Simulation summary

Compound & Space group & System & Functional & Remark & Specific surface energy [J m-2] \\
\hline
LaScGa₂ & Fm3̄m & (110) face, 7.5 Å thick film & DFT-LDA & doubtful: it includes the strain energy of another functional's geometry & 1.2 \\
Ag5Al2 & I4/mmm & (110) surface, 4.3 Å film & HSEsol & doubtful: it includes the strain energy of another functional's geometry & 1.1 \\
Co₂NiCu₃ & P3m1 & (112̄0) face, 7.4 Å thick film & SCAN+rVV10 & doubtful: it includes the strain energy of another functional's geometry & 2.3 \\
LuTeH & P-6m2 & (11-20) surface, 5.8 Å film & r2SCAN+D3(BJ)-ATM+SOC & - & 1.0 \\
MgSnFeF₆ & C2 & (100) face, 5.3 Å thick film & r2SCAN+rVV10 & doubtful: it includes the strain energy of another functional's geometry & 0.5 \\
La₂PdZn & P2₁/m & (100) face, 11.1 Å thick film & r2SCAN+SOC & doubtful: it includes the strain energy of another functional's geometry & 0.7 \\
PdNiCuIn₂ & P3m1 & (112̄0) face, 6.4 Å thick film & hybrid DFT (HSE06) & doubtful: it includes the strain energy of another functional's geometry & 1.0 \\
Rb₂ZrCl₄Br₂ & C2/m & (010) face, 10.9 Å thick film & r2SCAN+SOC & - & 0.1 \\
Ti₆O & Cmmm & (010) face, 8.1 Å thick film & DFT (PBEsol) & - & 2.7 \\
KBaBi & P6₃/mmc & (112̄0) face, 12.1 Å thick film & PET-MAD-S 1.6 (machine-learned potential) & - & 0.4 \\
Ni₂AuSn₄ & R3̄m & (112̄0) face, 10.5 Å thick film & BEEF-vdW & doubtful: it includes the strain energy of another functional's geometry & 0.7 \\
Ag₂Cr₂TiSe₆ & P3̄1m & (101̄0) face, 10.8 Å thick film & PET-OMat-S (machine-learned potential) & - & 0.4 \\
Pt₂Te & P6₃/mmc & (0001) face, 13.0 Å thick film & HISS & doubtful: it includes the strain energy of another functional's geometry & 1.9 \\
LaSe₂ & P2₁/c & (001) face, 12.6 Å thick film & PET-OMat-S (machine-learned potential) & - & 0.6 \\
TiAuAl & F4̄3m & (110) face, 12.8 Å thick film & hybrid DFT (HSE06) & doubtful: it includes the strain energy of another functional's geometry & 2.0 \\
Ba2CaBiO6 & R-3 & (11-20) surface, 12.3 Å film & MACE-MPA-0 (machine-learned potential) & - & 0.7 \\
Y₃Cu₂Zn₄ & C2/m & (001) face, 7.6 Å thick film & hybrid DFT (HSE06) & doubtful: it includes the strain energy of another functional's geometry & 1.1 \\
GeC & P-6m2 & (11-20) surface, 8.0 Å film & r2SCAN+D3(BJ) & - & 2.2 \\
MgS & P4₂/mnm & (001) face, 10.2 Å thick film & HSE12 & doubtful: it includes the strain energy of another functional's geometry & 0.7 \\
SrRh2Ga2 & I4/mmm & (100) surface, 6.5 Å film & DFT (PBEsol) & - & 1.5 \\
RuIrCu & P4/nmm & (001) face, 10.8 Å thick film & r2SCAN+D3(BJ)-ATM & - & 3.6 \\
GaAl₂PSb₂ & Imm2 & (100) face, 8.4 Å thick film & DFT (PBEsol) & - & 0.6 \\
MgGaAs & C2 & (100) face, 7.4 Å thick film & hybrid DFT (HSE06) & - & 0.5 \\
Nb₄AlC₂P & P6̄m2 & (112̄0) face, 4.8 Å thick film & hybrid DFT (HSE06) & doubtful: it includes the strain energy of another functional's geometry & 2.6 \\
WCo & P63/mmc & (10-10) surface, 4.1 Å film & DFT (r2SCAN) & - & 3.4 \\
RuAl₃ & P4₂/mnm & (100) face, 9.7 Å thick film & DFT-LDA & doubtful: it includes the strain energy of another functional's geometry & 2.4 \\
Sr₆ZnBi₂ & P6̄2m & (101̄0) face, 22.9 Å thick film & hybrid DFT (HSE06) & doubtful: it includes the strain energy of another functional's geometry & 0.4 \\
BaScCuSe3 & P21/m & (010) surface, 8.0 Å film & AM05 & doubtful: it includes the strain energy of another functional's geometry & 0.5 \\
FePdNi₄ & C2/m & (110) face, 12.8 Å thick film & DFT-LDA & doubtful: it includes the strain energy of another functional's geometry & 3.1 \\
ZrHgS2 & R-3m & (11-20) surface, 7.2 Å film & DFT (PBEsol) & - & 0.6 \\
Ni₈N & Fm3̄m & (111) face, 12.3 Å thick film & hybrid DFT (HSE06) & doubtful: it includes the strain energy of another functional's geometry & 0.9 \\
MnFe2Ni & R-3m & (11-20) surface, 7.3 Å film & MEAM (force field) & - & 2.0 \\